DFT (r2SCAN) run on HfIr in Pmma, no. 51 finished: volume = 17.4 Å³/atom
hybrid DFT (HSE06) run on AuS₂Y in R3̄m, no. 166 finished: calculated band gap = 2.84 eV